{"compound": "Cu3NiSeTe3", "space_group": "R3m, rhombohedral", "method": "r2SCAN", "energy of formation [eV/atom]": -0.1}
{"compound": "PtCo5Al6", "space_group": "Cmmm", "method": "PBEsol", "energy of formation [eV/atom]": -0.7}
{"compound": "YSc8", "space_group": "I4/mmm", "method": "HSE06", "remark": "doubtful: it includes the strain energy of another functional's geometry", "energy of formation [eV/atom]": 0.1}
{"compound": "I6K2Sn", "space_group": "P21/c, monoclinic", "method": "PBEsol", "energy of formation [eV/atom]": -1.1}
{"compound": "Ga2GeO6Si", "space_group": "P31m, trigonal", "method": "LDA", "remark": "doubtful: it includes the strain energy of another functional's geometry", "energy of formation [eV/atom]": -2.2}
{"compound": "F5GaPb", "space_group": "C2/c, monoclinic", "method": "LDA", "remark": "doubtful: it includes the strain energy of another functional's geometry", "energy of formation [eV/atom]": -2.7}
{"compound": "Ta3V3SiGe2", "space_group": "P-62m", "method": "r2SCAN", "energy of formation [eV/atom]": -0.5}
{"compound": "AlPdRhZn", "space_group": "P4mm, tetragonal", "method": "LDA", "remark": "doubtful: it includes the strain energy of another functional's geometry", "energy of formation [eV/atom]": -0.8}
{"compound": "Ge3PdPtSiV6", "space_group": "Pm, monoclinic", "method": "MS-PBEl", "remark": "doubtful: it includes the strain energy of another functional's geometry", "energy of formation [eV/atom]": -0.4}
{"compound": "Ca3Mg4Y2", "space_group": "P-3m1, trigonal", "method": "HSE06", "remark": "doubtful: it includes the strain energy of another functional's geometry", "energy of formation [eV/atom]": 0.0}
{"compound": "AlCu3Ni", "space_group": "R3m, rhombohedral", "method": "r2SCAN", "remark": "doubtful: it includes the strain energy of another functional's geometry", "energy of formation [eV/atom]": 0.0}
{"compound": "Cl6Cs2KMo", "space_group": "Fm-3m, cubic", "method": "MACE-MPA-0+D3(BJ) (machine-learned potential)", "energy of formation [eV/atom]": -1.8}
{"compound": "HfZr5GaSb2", "space_group": "Amm2", "method": "optB86b-vdW", "remark": "doubtful: it includes the strain energy of another functional's geometry", "energy of formation [eV/atom]": -0.6}
{"compound": "Al5As5InP", "space_group": "Cm, monoclinic", "method": "r2SCAN", "energy of formation [eV/atom]": -0.6}
{"compound": "GeLiPdSc", "space_group": "F-43m, cubic", "method": "r²SCAN+rVV10", "energy of formation [eV/atom]": -0.8}
{"compound": "Cu5Rh", "space_group": "P4/mmm, tetragonal", "method": "optPBE-vdW", "remark": "doubtful: it includes the strain energy of another functional's geometry", "energy of formation [eV/atom]": 0.1}
{"compound": "Pt5S4Se6", "space_group": "P3m1, trigonal", "method": "PET-MAD-S 1.6+D3(BJ) (machine-learned potential)", "energy of formation [eV/atom]": -0.5}
{"compound": "Pt2Sn5", "space_group": "R-3m, rhombohedral", "method": "HSE06", "remark": "doubtful: it includes the strain energy of another functional's geometry", "energy of formation [eV/atom]": -0.4}
{"compound": "Pt4Sn", "space_group": "I4/m, tetragonal", "method": "PBEsol", "energy of formation [eV/atom]": -0.2}
{"compound": "SrCaPt2Al6", "space_group": "Amm2", "method": "HSE06", "energy of formation [eV/atom]": -0.7}
{"compound": "BaSiTe3", "space_group": "P-1, triclinic", "method": "HSE06", "remark": "doubtful: it includes the strain energy of another functional's geometry", "energy of formation [eV/atom]": -0.9}
{"compound": "Ag3Au", "space_group": "Cmcm, orthorhombic", "method": "rMS-RPBEl", "remark": "doubtful: it includes the strain energy of another functional's geometry", "energy of formation [eV/atom]": 0.0}
{"compound": "BiInMg2", "space_group": "Pmmn, orthorhombic", "method": "PBEsol+D3(BJ)", "remark": "doubtful: it includes the strain energy of another functional's geometry", "energy of formation [eV/atom]": -0.1}
{"compound": "BiLa3Sb3Y", "space_group": "Immm, orthorhombic", "method": "PBEsol", "energy of formation [eV/atom]": -1.2}
{"compound": "AlBa12Zn2", "space_group": "I4/m, tetragonal", "method": "HSE06", "energy of formation [eV/atom]": -0.1}
{"compound": "Nb3Ni4Ti", "space_group": "I4mm, tetragonal", "method": "TM", "remark": "doubtful: it includes the strain energy of another functional's geometry", "energy of formation [eV/atom]": -0.2}
{"compound": "PtZnZr", "space_group": "P-62m, hexagonal", "method": "BEEF-vdW", "energy of formation [eV/atom]": -0.8}
{"compound": "AsClSe", "space_group": "P21/m, monoclinic", "method": "rev-vdW-DF2", "energy of formation [eV/atom]": -0.4}
{"compound": "As2Cs2Ga2O", "space_group": "C2/m, monoclinic", "method": "r²SCAN+D3(BJ)", "remark": "doubtful: it includes the strain energy of another functional's geometry", "energy of formation [eV/atom]": -1.0}
{"compound": "Al2Ir2La", "space_group": "P4/nmm, tetragonal", "method": "PBEsol", "energy of formation [eV/atom]": -0.8}
{"compound": "MgPbSe5Sn3", "space_group": "Cm, monoclinic", "method": "r²SCAN+rVV10", "remark": "doubtful: it includes the strain energy of another functional's geometry", "energy of formation [eV/atom]": -0.7}
{"compound": "Y3Cu4Ge4", "space_group": "Immm", "method": "PBEsol", "energy of formation [eV/atom]": -0.7}